Simulation summary

- ordered SrTi0.5Zr0.5O3 in C2/m: PBEsol (remark: doubtful) harmonic average of the effective mass of holes over crystal directions 2.086 mₑ
- ordered Cd0.5Zn0.5Se0.25S0.75 in C2: LDA harmonic average of the effective mass of holes over crystal directions 0.263 mₑ, isotropic shear modulus μ (Hill approximation) 25.43 GPa, E_Hill 68.22 GPa, Poisson's ratio from the Hill-averaged bulk and shear moduli 0.341, longitudinal sound speed in the polycrystalline material 4.602 km s⁻¹
- Be4SO3 in Amm2: r²SCAN harmonic average of the effective mass of holes over crystal directions 0.499 mₑ, maximum zone-centre vibrational frequency of the computational cell 912.2 cm^-1, formation energy referenced to the P42/mnm phases of BeO and BeS 260.8 meV per atom
- BeMgSi2As4 in I-42m: r2SCAN+SOC harmonic average of the effective mass of holes over crystal directions 0.237 mₑ
- Bi4Al3GaO12 in P-1: r²SCAN harmonic average of the effective mass of holes over crystal directions 1.681 mₑ
- Cs2ScBiTe4 in P2/m: PBEsol (remark: doubtful) harmonic average of the effective mass of holes over crystal directions 0.309 mₑ
- CaMgSe2 in R3m: r²SCAN harmonic average of the effective mass of holes over crystal directions 0.442 mₑ, structural energy difference relative to the R-3m form 81.17 meV per atom
- Bi2SO6 in C2/c: AK13 harmonic average of the effective mass of holes over crystal directions 1.563 mₑ
- ordered CdIn0.5Ga1.5O4 in R-3m: PBEsol (remark: doubtful: two programs disagree under PBEsol) harmonic average of the effective mass of holes over crystal directions 2.623 mₑ
- KGeH3 in P21/m: PBEsol+D3(BJ) harmonic average of the effective mass of holes over crystal directions 1.127 mₑ
- ordered Mg0.5Cd0.5SiSb0.5P1.5 in P1: r²SCAN harmonic average of the effective mass of holes over crystal directions 0.292 mₑ, maximum zone-centre vibrational frequency of the computational cell 466.8 cm^-1, formation energy referenced to the I-4 phases of MgCdSi2P4 and MgCdSi2Sb4 34.35 meV per atom
- PbCdSSe in P63mc: LDA harmonic average of the effective mass of holes over crystal directions 0.688 mₑ